First-principles data

Q: What does revTPSS give for Zn₄Se₅O₃ (space group P4̄3m)?
A: The near-Fermi-level density of states (DOS, window half-width ≈ 0.4 eV) is 0.959 states/eV per atom.

Task: estimate the HSE06 hybrid DFT result for a zinc atom occupying a cadmium lattice site in ordered Mg₀.₅Cd₀.₅Se₀.₅Te₀.₅ (space group R3m) (Zn doping level: 12.5%).
Answer: theoretical largest spacing between adjacent energy levels near the Fermi level 1.851 eV and theoretical HOMO-LUMO gap 1.851 eV

Q: What does r2SCAN meta-GGA give for a (001)-oriented film of SrCo₄Ge₆ (slab thickness of about 8 Å, indexed in the ordered cell, Ge atoms nearest the surface replaced with Sn)?
A: The work function φ is 4.72 eV.

Task: estimate the HSE06 hybrid DFT result for a neutral iron-on-palladium antisite (next to 4 Fe and 8 Pd) in FePd₇ (space group I4/mmm) (supercell of 32 atoms, under iron-rich conditions) (remark: doubtful: it includes the strain energy of another functional's geometry).
Answer: ΔEf -1.09 eV

Task: estimate the r2SCAN meta-GGA result for Ti₆IrPd (space group Pm3̄).
Answer: near-Fermi-level density of states (DOS, window half-width ≈ 0.4 eV) 1.276 states/eV per atom

Q: What does DFT (PBEsol) give for a bromine atom occupying a sulfur lattice site (site 1 of 2) in a sheet of Zr₃S₅Te (on 1 of 20 sublattice sites) (remark: doubtful)?
A: The work function φ is 5.04 eV.

Task: estimate the HSE06 hybrid DFT result for a neutral germanium vacancy (site 2 of 2) in Si₃CGe₂ (space group C222₁) (24-atom supercell, elemental reference states) (remark: doubtful: it includes the strain energy of another functional's geometry).
Answer: ΔEf 2.52 eV

Q: What does EV93 give for a (010)-oriented Rh₂CoCu₂Al₅ surface (space group Amm2) (8.3 Å thick film)?
A: The work function φ is 4.26 eV.

Task: estimate the DFT (PBEsol) result for a (112̄0)-oriented Ta₂NbWC₂ surface (space group P3m1) (6.2 Å thick film).
Answer: near-Fermi-level density of states (DOS, window half-width ≈ 0.2 eV) 0.805 states/eV per atom

Q: What does r2SCAN+SOC give for a neutral titanium-on-niobium antisite (site 2 of 3) in Nb₃TiC₂Ge₂ (space group P3m1) (32-atom supercell, elemental reference states) (remark: doubtful: it includes the strain energy of another functional's geometry)?
A: The ΔEf is -0.61 eV.

Q: What does r2SCAN meta-GGA give for VAu₅ (space group P2/m)?
A: The average volume per atom is 17.3 A^3/atom.

Q: What does r2SCAN+rVV10 give for Bi substituting for S (site 2 of 2) in 4H-ZnS (space group P63mc) (1 in 16) (remark: doubtful: the moment doesn't fit the electron count, so bands are partly filled on this k-mesh)?
A: The M_tot per cell is 0.778 μB and the highest spin moment of any atom is 0.194 μB.

Task: estimate the HISS result for a (110)-oriented film of ordered InP₀.₅Sb₀.₅ (about 9 Å thick, with nitrogen in place of the outermost phosphorus).
Answer: theoretical VBM–CBM gap 1.23 eV

Task: estimate the HSE12 result for MoRh2 (space group Cmcm).
Answer: near-Fermi-level density of states (DOS, window half-width ≈ 0.4 eV) 0.505 states/eV per atom

Q: What does r2SCAN meta-GGA give for a (101)-oriented BaBe₂N₂ surface (space group I4/mcm) (7.0 Å thick film)?
A: The theoretical direct gap Eg,dir is 1.815 eV.

Q: What does HSE06 hybrid DFT give for Sn₂SiGe₄C (space group Pm) (remark: doubtful: it includes the strain energy of another functional's geometry)?
A: The mixing energy relative to Sn₂Ge₅C and Sn₂Si₅C in the Pm structure is -14.59 meV per atom.